K3PdP2I [P21/m], gap: HSE06, wavelength: 589, thickness: 500 by r2SCAN+rVV10 with independent particles and HSE06's gap -> variation of the optical absorption onset with polarisation 0.21 eV, α at λ = 589 nm 0.24 per μm, maximum theoretical power conversion efficiency (PCE) of a solar absorber layer 500 nm thick 14.0 %, high-frequency dielectric constant ε_∞ in the independent-particle approximation 5.64
Cs5Na3Br8 [Pmmm], gap: G0W0, wavelength: 589, thickness: 500 by r2SCAN+rVV10 with independent particles and G0W0's gap -> variation of the optical absorption onset with polarisation 0.25 eV, α at λ = 589 nm 0.00 per μm, high-frequency dielectric constant ε_∞ in the independent-particle approximation 2.53, Abbe number 54.5